triclinic K3ScH4F2 (P-1) / DFT (LDA) / computed electronic band gap: 2.6 eV